Calculated properties

Crystal & Symmetry & Method & Remark & Hole effective mass (harmonic mean over directions) [m0] \\
\hline
karrooite (MgTi2O5) & Cmcm & DFT (PBE) & doubtful & 1.123 \\
Mg2HfTiO6 & P4/mmm & r2SCAN meta-GGA & doubtful & 1.585 \\